Simulation summary

We ran rev-vdW-DF2//r²SCAN+rVV10 on the reaction C (second layer) + Si (top layer) → C (top layer) + Si (second layer) (direct exchange between the top two layers; the two bonded atoms swap places directly, with no adatom or vacancy to help) on clean Si(001)-2×1 with +1.5% in-plane biaxial strain (lateral cell area of 2.44 nm²) (remark: not checked against measurements) and found that its activation barrier from an intermediate is 1.54 eV, its reverse reaction barrier is 1.98 eV and its Ea,overall (largest energy increase from any state to a later one) is 1.54 eV. We ran rev-vdW-DF2 on an ordered monolayer of the thiol C12H23F3S (R-SH → RS* + H*, R = 12,12,12-trifluorododecyl, H* on a surface anion) on clean monoclinic HfO2(-111) (2.29 molecules/nm², 1 per cell) (remark: not checked against measurements) and found that its ΔE_rxn per molecule (vs uncoated surface + gas, negative if favourable) is -2.53 eV and its monolayer formation energy per unit area from the uncoated surface and the gas (negative if favourable) is -5.8 eV/nm². We ran DFT-r2SCAN on an O atom (bonded to 1 In, 1 Ga and 1 Zn at 1.83 to 2.04 Å) in non-crystalline In–Ga–Zn oxide with [In]:[Ga]:[Zn] = 1:3:2 (no defects, quench #5) (remark: such values missed their lab check; a learned potential made the glass) and found that its electric quadrupole coupling constant C_Q of the O-17 nucleus is -4.60 MHz and its asymmetry parameter η of the electric field gradient tensor is 0.85. We ran rev-vdW-DF2 on CH3* on Ir(211) (lateral cell area: 1.09 nm²) and found that its E_ads per adsorbate at 10.1 nm⁻² (average, negative = bound) is -2.07 eV and its E_ads per adsorbate at 11.0 nm⁻² (average, negative = bound) is -1.94 eV. We ran rev-vdW-DF2 on the Mo(C6H6)2 adsorbate on a tetragonal MoSi2(112) slab with Si termination and a pre-existing Si adlayer of 15.7 atoms/nm² (lateral cell area: 1.65 nm²) (remark: the search may have missed a lower arrangement of the layer; the layer is metastable) and found that its d_max(Mo-C) within the adsorbate is 2.30 Å and its d(C–C) in the adsorbate is 1.42 Å. We ran r²SCAN ΔSCF on r²SCAN+rVV10 geometries on a surface O atom (bonded to Ru, and to W of the adsorbate; 0.8 Å above the adsorbate-free surface's top heavy atom) beside intact adsorbed WF6 on (2×2)-O/Ru(0001) (0.25 ML, hcp hollow) (adsorption density 0.99 nm⁻²) (remark: its lab check passed, but had no case like this; partly dissociated, with a bond stretched by over 18%; a bond of the surface opens) and found that its O 1s XPS peak position on a Fermi-referenced binding-energy scale calibrated with one measured line is 530.23 eV. When the reaction Mo((CH3)3CNH)(NH2)* → Mo((CH3)3CNH)(NH)* + H* on Mo/N-terminated β-Mo2N(001) is calculated with harmonic transition-state theory on optB88-vdW//rev-vdW-DF2 (remark: the same calculation in rev-vdW-DF2 missed its lab check on barriers; the program warned about an electronic state), the log10 of the rate constant of the forward reaction in s⁻¹ at 200 °C is 1.4, the log10 of the rate constant of the forward reaction in s⁻¹ at 300 °C is 3.6 and the log10 of the rate constant of the forward reaction in s⁻¹ at 400 °C is 5.0. We ran r²SCAN ΔSCF on HSE06 geometries on a Ge atom (bonded to 1 P at 2.36 Å, 2 Si at 2.38 Å and 1 Ge at 2.44 Å; bonded to the added P; 1.7 Å into the Si0.75Ge0.25 from the Si0.75Ge0.25/SiO2 interface at the channel's lower face) at a Si dangling bond (backed by two Ge and one O) with P in place of the Si (charge 0; 0.3 Å into the Si0.75Ge0.25 from the Si0.75Ge0.25/SiO2 interface at the channel's lower face) in a stack of HfO2/SiO2 on Si0.75Ge0.25(001) strained to Si (remark: atoms' shifts narrowly missed their lab check; one small model of the interface; the alloy is an ordered stand-in) and found that its Ge 2p BE shift (reference: mean line position inside defect-free Si0.75Ge0.25) is 0.06 eV. When AlH(CH3)2_ad → AlH(CH3)_ad + CH3_ad on CuAl2(001) (θ phase, Al-terminated, 6.8 preadsorbed CH3/nm²) (lateral cell area: 1.46 nm²) is calculated with optB88-vdW//rev-vdW-DF2 (remark: the same calculation in rev-vdW-DF2 missed its lab check on clean surfaces' barriers; the saddle has no imaginary mode on a rigid slab; the surface itself rearranges; the layer rearranges into a higher form than its reference, and a lower one may exist), the apparent activation energy relative to the gas-phase reactant is -0.21 eV and the transition-state energy relative to that on the clean surface, both referenced to the gas phase is 1.13 eV. We ran PBE0-D3(BJ) on gaseous [FeI2]2 (remark: a ground state's spin is unsure) and found that its permanent electric dipole moment is 0.11 D, its orbital energy of the HOMO is -7.52 eV, its calculated frontier orbital energy gap is 4.23 eV, its vibrational zero-point energy is 9.1 kJ/mol, its standard molar entropy at 298 K is 479 J/(mol K) and its harmonic frequency of the strongest IR band is 288 1/cm. We ran r²SCAN+rVV10 on the reaction Ru(dmbd)(CO)3 → Ru(dmbd)(CO)2* + CO (Ru(dmbd)(CO)3 = tricarbonyl(2,3-dimethylbutadiene)ruthenium) on Si(100)-(2×1):Cl with one Cl per dimer atom (slab cell with a surface area of 1.18 nm²) and found that its r(Ru–Cl) for the bond formed, product structure is 2.71 Å. We ran r²SCAN+rVV10 on MoOCl4 adsorbed on a full inhibitor layer of butanal (bound by butanal → C4H7O* + ½ H2; 4.0 per nm²), less one molecule per cell, on clean (110) surface of tungsten (slab cell with a surface area of 1.48 nm²) and found that its minimum Mo(molecule)–O(inhibitor) distance is 2.43 Å, its closest approach of the molecule's Cl to any surface W atom is 2.43 Å, its closest approach of the molecule's O to any surface W atom is 1.93 Å, its Δz of the precursor's Mo from the undisturbed layer's top heavy atom, positive above it is -1.2 Å and its net Bader charge of the adsorbed molecule is -1.28 e.